DFT results

Crystal & Space group & Case & Method & Density of states within about 0.4 eV of the Fermi energy [states/eV per atom] \\
\hline
BaMg$_{2}$Zn$_{2}$Si$_{3}$ & P$\bar{4}$m2, #115 & hafnium substitutional on barium (Hf$_{Ba}$), site fraction 1/4 & PBEsol & 0.271 \\